Computed values

orthorhombic Sr2Pb (001) surface (#62), d_slab = 20.2 Å / HISS+SOC (remark: doubtful: the gap is so narrow that the bands may be crossed or inverted) / calculated smallest direct gap 0.028 eV
tetragonal CsLiCl2 (#129) / MS2 / calculated smallest direct gap 6.042 eV